Simulation summary

Within DFT-r2SCAN, La2GeSi2 (space group Cmcm) is found to have a bulk modulus of 73 GPa.
Within r2SCAN+U, PuMoF6 (space group C2/m) is found to have a nearest neighbours (Mo–F) of 2.03 Å and a nearest neighbours (Pu–F) of 2.38 Å.
Within r2SCAN+rVV10 shifted to the HSE06 gap, Cs2AgI3 (space group Pnma) is found to have an onset of direct absorption at 1 per μm of 3.90 eV, a computed onset above band gap of 0.07 eV, an onset of direct absorption at 10 per μm of 4.46 eV, a direct absorption at 589 nm of 0.00 per μm and an efficiency of an ideal solar cell 0.5 μm thick by direct absorption of 0.1 %.
Within DFT-r2SCAN, HfZnGe2 (space group P4/nmm) is found to have a states at Fermi level with spin-orbit coupling of 0.15 per eV per atom.
cubic SrTcO3 was studied in DFT-r2SCAN, where its energy above hull equals 10 meV/atom, its cohesive energy equals 5.73 eV/atom and its density equals 6.24 g/cm³.
Ca2Ir4GaGe3 (space group P-4m2) was studied in DFT-r2SCAN, where its formation energy equals -0.72 eV/atom.
MgTc2O8 (space group P-3m1) was studied in r2SCAN+rVV10, where its formation energy equals -1.82 eV/atom.
Within r2SCAN+U, Na4CoPoO6 (space group P2/c) is found to have an electrons per atom (filled shells, Co 3d) of 7.2, a band centre from the valence band top (filled shells, Co 3d) of -2.39 eV, an electrons per atom (filled shells, Po 6p) of 1.4, a band centre from the valence band top (filled shells, Po 6p) of -4.85 eV, an electrons per atom (filled shells, O 2p) of 5.1 and a band centre from the valence band top (filled shells, O 2p) of -2.26 eV.
C15H19N (space group P-1) was studied in r2SCAN+rVV10 shifted to the HSE06 gap, where its refractive index at long wavelengths equals 1.71, its electronic permittivity equals 2.91, its refractive index at 589 nm equals 1.74, its birefringence at long wavelengths equals 0.213, its birefringence at 589 nm equals 0.238 and its Abbe number equals 34.
Within DFT-r2SCAN, YZrIr (space group P-62m) is found to have a colour CIELAB (L*) of 71, a colour CIELAB (a*) of 5, a colour CIELAB (b*) of -1 and a colour CIELAB (C*) of 5.
perovskite SrOsO3 (space group Pnma) was studied in DFT-r2SCAN, where its shear modulus equals 73.8 GPa, its Young's modulus equals 197 GPa, its Poisson ratio equals 0.34, its density equals 8.78 g/cm³, its hydrostatic bulk modulus equals 199 GPa and its universal anisotropy index equals 0.53.
ZrPdAg (space group P63/mmc) was studied in DFT-r2SCAN, where its colour CIELAB (L*) equals 72, its colour CIELAB (a*) equals 4, its colour CIELAB (b*) equals 8 and its colour CIELAB (C*) equals 9.